Crystal & System & Method & Result \\
\hline
aqueous [Cu(C2O4)(H2O)4] & octahedral, doublet, ligand bound by 2 carboxyl O; ligand, in any protonation state: oxalate & B3LYP-D4/C-PCM with no outer waters & d_min(Cu–O_carboxyl) 1.967 Å; Cu–O(ligand carboxyl) bond length (max.) 1.972 Å; shortest Cu–OH2 bond length 2.042 Å; greatest copper–oxygen bond length to an aqua ligand 2.399 Å \\
aqueous [Cu(C2O4)(H2O)]⁻ ion & distorted T-shaped, singlet, ligand bound by 2 carboxyl O; ligand, in any protonation state: oxalate & B3LYP-D4/C-PCM with no outer waters & d_min(Cu–O_carboxyl) 1.970 Å; Cu–O(ligand carboxyl) bond length (max.) 2.195 Å; Cu–OH₂ distance 1.962 Å \\